Calculated properties

- B₆As₅Sb (space group Pm, No. 6), -3% (100) biaxial strain, out-of-plane dimension fixed: PBEsol hole mass (harmonic mean over directions) 0.239 m_e, energy relative to the unstrained cell 30.46 meV/atom, mean in-plane stress, positive in tension -12.05 GPa
- ScInTeS5 (space group P1), on the lattice of InGaTeS5: MS1 hole mass (harmonic mean over directions) 1.898 m_e
- carbon disulphide (space group P4₂/mnm, No. 136): r2SCAN+D4 (remark: doubtful) hole mass (harmonic mean over directions) 0.998 m_e
- PbBeZn2Te4 (space group P3m1): PBEsol hole mass (harmonic mean over directions) 0.326 m_e, median energy of the optical transitions 3.738 eV
- zinc-blende cadmium sulphide (space group F4̄3m, No. 216), ε_[110] = +2%, uniaxial: r2SCAN hole mass (harmonic mean over directions) 0.377 m_e, energy relative to the unstrained cell 1.493 meV/atom, uniaxial stress, positive in tension 0.946 GPa; vs measured: unstrained CdS (P63mc): hole mass 0.81 m_e (300 K)
- C18H4I4N4S4 (space group P-1), at 4 GPa: r2SCAN+rVV10 hole mass (harmonic mean over directions) 1.365 m_e
- Xe (space group Im-3m): LDA+SOC hole mass (harmonic mean over directions) 1.762 m_e
- silicon dioxide (space group Cc, No. 9), [010], [001] shear strain component = +1.5%: PBEsol (remark: doubtful) hole mass (harmonic mean over directions) 2.538 m_e
- Mg₂BeCd₃S₆ (space group P3m1, No. 156): GLLB-SC hole mass (harmonic mean over directions) 0.632 m_e
- InGa₂BP₄ (space group P4̄m2, No. 115): PBEsol hole mass (harmonic mean over directions) 0.221 m_e
- GeAs₂O₇ (space group P6₃/m, No. 176), lattice fixed to that of SiAs₂O₇: r2SCAN (remark: doubtful) hole mass (harmonic mean over directions) 2.944 m_e
- C₁₈H₈N₄O₂ (space group C2/m, No. 12), ε_[100] = +1%, uniaxial: r2SCAN+D3(BJ) (remark: doubtful) hole mass (harmonic mean over directions) 1.927 m_e
- Ca₅B₃O₉F (space group Cm, No. 8), [100], [010] shear strain component = +4.5%: PBEsol (remark: doubtful) hole mass (harmonic mean over directions) 3.039 m_e
- PAt₃ (space group R3̄, No. 148): rev-vdW-DF2 hole mass (harmonic mean over directions) 0.680 m_e
- Sr₂Sc₂O₅ (space group P4/mmm, No. 123), lattice fixed to that of Sr₂Lu₂O₅: HSE06 (remark: doubtful) hole mass (harmonic mean over directions) 1.206 m_e
- BaMgC2N4 (space group R-3m): LDA (remark: doubtful) hole mass (harmonic mean over directions) 1.006 m_e
- Mg2Zn5S7 (space group R3m): r2SCAN hole mass (harmonic mean over directions) 0.601 m_e, shear modulus (Hill average) 29.54 GPa, Young's modulus (Hill average) 77.97 GPa, elastic constant C11 115.0 GPa, elastic constant C12 54.96 GPa
- C₄Br₄S₃ (space group P1̄, No. 2), +0.75% (010) biaxial strain: LDA (remark: doubtful) hole mass (harmonic mean over directions) 3.590 m_e
- Ba₄PbO₅ (space group I4, No. 79), lattice fixed to that of Sr₄PbO₅: PBEsol (remark: doubtful) hole mass (harmonic mean over directions) 0.956 m_e
- Sr₂MgSe₃ (space group P3̄m1, No. 164), lattice fixed to that of Sr₂MgS₃: r2SCAN hole mass (harmonic mean over directions) 0.401 m_e, shear modulus (Hill average) 39.29 GPa, Young's modulus (Hill average) 101.8 GPa, elastic constant C11 126.0 GPa, elastic constant C12 54.48 GPa
- BeCd5Te6 (space group P3m1): r2SCAN hole mass (harmonic mean over directions) 0.285 m_e
- CSe (space group Pnma, No. 62): r2SCAN+D3(BJ) hole mass (harmonic mean over directions) 2.153 m_e
- C₅H₅Cl₃Ti (space group P2₁/m, No. 11): r2SCAN (remark: doubtful) hole mass (harmonic mean over directions) 4.260 m_e
- SnGeSc4S8 (space group R3m): LDA hole mass (harmonic mean over directions) 0.871 m_e